DFT results

Calculations on the (0001) surface of MnFe2Ni2 in R-3m (4.0 Å film) with PBEsol+SOC yield a magnetization M of 2.34 μB/atom.
With r²SCAN, we obtain for the Ta6WC7 (001) surface in C2/m (13.9 Å thick film) a DOS within ~0.2 eV of EF of 0.297 states/eV per atom.
Calculations on the neutral gallium self-interstitial in In6GaN2As5 in R3m (supercell size: 42 atoms) with HISS yield a DOS within ~0.4 eV of EF of 0.072 states/eV per atom.
With EAM (force field), we obtain for TiAg8 in I4/mmm an atomic volume of 17.2 Å³/atom.
Calculations on the CdHg4SSe4 (100) surface in I-4m2 (8.6 Å thick film) with r²SCAN yield a conduction band minimum below the vacuum level of 4.70 eV.
With v2-sregTM, we obtain for the MgYSc (100) surface in P4/nmm (8.4 Å thick film) a calculated energy gap of 0.00 eV.
With PET-MAD-S 1.6 (machine-learned potential), we obtain for sulfur replacing selenium (site 1 of 2) in Y4AsSe3 in Cmmm (1 out of 12) a substitutional energy of -0.34 eV.
Calculations on a neutral Te vacancy (site 3 of 3) in Cd7ZnSe5Te3 in P3m1 (48-atom cell) with CAM-B3LYP yield a calculated widest gap in the density of states around EF of 3.320 eV and a calculated HOMO-LUMO energy gap ΔEHL of 3.320 eV.
Calculations on the BaZnGa (11-20) surface in P6_3/mmc (8.7 Å thick film) with GGA-PBEsol yield a work function φ of 3.00 eV.
Calculations on the AlB2N2P (100) surface in I-4m2 (5.9 Å thick film) with HSE (remark: doubtful: the cells may differ in a second way, such as a distortion that only some of them made, so their differences needn't come from the stated change) yield a calculated minimum direct energy gap of 2.114 eV.
Calculations on the InGaAsSb (110) surface in P4mm (16.1 Å thick film) with TM yield a calculated energy gap of 0.00 eV.
With r2SCAN+D3(BJ)-ATM, we obtain for a neutral Ru-on-Ti antisite in Ba2TiRuO6 in P4/mmm (40-atom cell) a DOS within ~0.4 eV of EF of 0.206 states/eV per atom, a spin polarization near EF of -59.00 %, a cell spin magnetic moment of 10.13 μ_B and a largest local spin magnetic moment μ_spin of 1.166 μ_B.